Task: estimate the PBEsol result for a neutral oxygen interstitial defect (O_i) in B5PAs2Sb2 [#44] (50-atom supercell, referenced to the pure elements).
Answer: energy of formation -1.75 eV

Task: estimate the PBEsol result for Ga substituting for Si in Pd4Si [Fdd2] (1 in 6).
Answer: lattice parameter a 9.388 angstrom, lattice constant b 11.48 angstrom, c-axis lattice parameter 5.445 angstrom, average nearest-neighbor distance at the 8-coordinate dopant site 2.583 angstrom and change in average atomic volume -1.165 %

Q: What does HSE06 give for ruthenium substituting for iron (Ru_Fe) in L12 FePd3 [#221] (on 1 of 8 sublattice sites) (remark: doubtful: it includes the strain energy of another functional's geometry)?
A: The ΔE_sub is 1.31 eV.

Q: What does HSE06 give for the (110) surface plane of Sc3AuGa2 [#123] (4.8 Å slab) (remark: doubtful: it includes the strain energy of another functional's geometry)?
A: The surface energy γ is 1.23 J m⁻².

Q: What does r²SCAN give for the (100) surface plane of NbRhAu [#107] (8.4 Å slab)?
A: The nearest-neighbor distance averaged over all atoms is 2.590 angstrom, the distance between the top and bottom atomic planes of the slab is 7.076 angstrom and the shortest interatomic distance d_min is 2.436 angstrom.

Task: estimate the vdW-DF2 result for Sn2Si4C3Ge3 [#1].
Answer: density of states within about 0.4 eV of the Fermi energy 0.195 states/eV per atom

Task: estimate the rVV10 result for a 2D sheet of TiGeTe6 [#12] (thickness 1 layer).
Answer: E_vac − E_CBM 4.59 eV

Task: estimate the vdW-DF2 result for tin substituting for gallium (Sn_Ga) (next to 3 As and 1 P) in Ga3Al2P2As3 [#5] (on 1 of 9 sublattice sites) (remark: doubtful: it includes the strain energy of another functional's geometry).
Answer: ΔE_sub 1.66 eV